Compound & Symmetry & System & Method & Remark & Result \\
\hline
NiSi & Pnma, #62 & Ca solute, Δμ$_i$ ≤ 0 and vacancy E$_f$ ≥ 0 as the only bounds on the rich limits, no limits from other compounds & optB86b-vdW on r2SCAN geometries & the same calculation in r2SCAN missed its lab check; this route is in doubt & equilibrium activation energy for diffusion by the Si vacancy mechanism, relative to its most stable site (Ni-rich limit) 1.57 eV; Si-rich equilibrium activation enthalpy of diffusion via V_Si, with its most stable site as the zero of energy 2.55 eV \\
TiSi & Pnma, #62 & Be solute, Δμ$_i$ ≤ 0 and vacancy E$_f$ ≥ 0 as the only bounds on the rich limits, no limits from other compounds & optB86b-vdW on r2SCAN geometries & the same calculation in r2SCAN missed its lab check & equilibrium activation energy for diffusion by the Si vacancy mechanism, relative to its most stable site (Ti-rich limit) 3.94 eV; Si-rich equilibrium activation enthalpy of diffusion via V_Si, with its most stable site as the zero of energy 5.48 eV \\
NbSi$_2$ & P6$_2$22, #180 & Ge solute, Δμ$_i$ ≤ 0 and vacancy E$_f$ ≥ 0 as the only bounds on the rich limits, no limits from other compounds & RPBE on r2SCAN geometries & the same calculation in r2SCAN missed its lab check & equilibrium activation energy for diffusion by the Si vacancy mechanism, relative to its most stable site (Nb-rich limit) 2.14 eV; Si-rich equilibrium activation enthalpy of diffusion via V_Si, with its most stable site as the zero of energy 2.93 eV \\
NiSi$_2$ & Fm$\bar{3}$m, #225 & Na solute, Δμ$_i$ ≤ 0 and vacancy E$_f$ ≥ 0 as the only bounds on the rich limits, no limits from other compounds & r2SCAN & this method missed its lab check & equilibrium activation energy for diffusion by the Si vacancy mechanism, relative to its most stable site (Ni-rich limit) 1.42 eV; Si-rich equilibrium activation enthalpy of diffusion via V_Si, with its most stable site as the zero of energy 1.59 eV \\
IrSi & Pnma, #62 & Cu solute, Δμ$_i$ ≤ 0 and vacancy E$_f$ ≥ 0 as the only bounds on the rich limits, no limits from other compounds & RPBE on r2SCAN geometries & the same calculation in r2SCAN missed its lab check & equilibrium activation energy for diffusion by the Si vacancy mechanism, relative to its most stable site (Ir-rich limit) 2.76 eV; Si-rich equilibrium activation enthalpy of diffusion via V_Si, with its most stable site as the zero of energy 6.74 eV \\